First-principles data

a free-standing (112) film of 8 cation layers cut from tetragonal (P42/nmc) HfO2, indexed on a 3.6 × 3.6 × 5.2 Å cell, with 2 H2O taken up on each face per 36 Å² cell by PBEsol on r2SCAN+rVV10 geometries (remark: not checked against measurements; it may have no barrier to the lower form; only metastable) => energy relative to the bulk monoclinic (P21/c) phase and free H2O at 0 K 186.7 meV per cation
4H-SiC (P63mc), O on C's site next to interstitial H, 4H polytype, charge 0, spin 1/2, on the quasi-cubic site of C, about C1 symmetry, nucleus: Si with 4 C at 1.86 to 1.89 Å, 2.93 Å from the atom with the most spin by DD-PBE0 on HSE06 geometries (remark: this charge is never the stable one) => net spin on the atom (in its Voronoi cell) 0.029 electrons
Mo3Al8 (C2/m, No. 12), nitrogen displaced off-center from the molybdenum lattice site, Mo 2a site, β = 101° by RPBE (remark: not checked against measurements; a host atom left its site as it relaxed) => formation energy relative to that of N's most stable site (extreme Al-rich limit, where a native defect costs no energy) 0.00 eV, formation energy relative to that of N's most stable site (extreme Mo-rich limit, where a native defect costs no energy) 2.30 eV, formation energy relative to that of N's most stable site (chemical potentials midway between their two extremes) 1.11 eV
surface reaction Al(N(CH3)2)(CH3)(ads) → Al(CH3)(ads) + N(CH3)2(ads) on Al3Sc(111), Al/Sc-terminated by harmonic transition-state theory on r2SCAN+rVV10//rev-vdW-DF2 (remark: the same calculation in rev-vdW-DF2 missed its lab check on barriers; the saddle has no imaginary mode on a rigid slab) => log10 of the forward rate constant in s⁻¹ (200 °C) 5.8, log10 of the forward rate constant in s⁻¹ (300 °C) 7.1, log10 of the forward rate constant in s⁻¹ (400 °C) 8.1, log10 of the backward rate constant in s⁻¹ (300 °C, per site at unit coverages) 9.4